Calculated properties

## Ga3Pt8Y3 [Pm-3m]
DFT-r2SCAN results
magnetic moment: 0.0 μB/atom

## ThCr2Si2-type Ir2LuSi2, (105) slab
DFT-r2SCAN results
work function φ: 4.0 eV